Simulation summary

Formula, Symmetry, System, Functional, Remark, Valence band maximum below the vacuum level [eV]
Au2BrI, -, sheet, rMGGAC, doubtful, 5.1
SnSSe, C2/m, "sheet, 1 layer", r2SCAN+D3(BJ)-ATM, -, 6.5
strontium calcium silicide (SrCaSi4), P-3m1, "(11-20) slab, 3.9 Å film", BEEF-vdW, -, 4.0
CuBiSeTe, R-3m, "sheet, 2 layers", r2SCAN+D3(BJ), -, 5.1